Mg2Hg6SeSTe6 (Pm) | r2SCAN | enthalpy of mixing ΔH_mix from the R3m end members MgHg3SeTe3 and MgHg3STe3: -0.931 meV atom⁻¹